Within rev-vdW-DF2, the band of the wag of SiH2 bonded to C and Si (mixed with the C-Si stretch of SiH2 bonded to C and Si; one mode per cell) at the reacting site after the step Si2H6(g) → Si2H5* + H* (at the two atoms of one dimer (bare Si and bare C)) on clean 2×1-reconstructed Si(001) surface (2.4 nm² per periodic cell) (remark: not checked against measurements; the product may have lower forms) is found to have an absolute IR intensity A per cell (E-field perpendicular to the surface) of 18 km/mol.

The band of the rock of CH3 bonded to N (the lower in wavenumber of 2 such; 3 modes per cell) at the reacting site after the step O-H* + SiMe3(NMe2) → O-SiMe2(NMe2)* + CH4 on amorphous SiO2 slab bearing 4.1 OH per square nanometer of surface (1.5 nm² per periodic cell) was studied in PBEsol (remark: not checked against measurements; one small patch, and a learned potential made the glass; the product may have lower forms), where its absolute IR intensity A per cell (E-field perpendicular to the surface) equals 25 km/mol.